Simulation summary

ωB97X-D3(BJ) gives gaseous SeBr3 (name: selenium tribromide) a min. Se-Br distance (centre to ligand) of 2.278 angstrom, a longest center-to-ligand Se–Br distance of 2.429 angstrom, a smallest bromine–selenium–bromine angle of 97 deg and a maximum bond angle θ(Br-Se-Br) of 142 deg.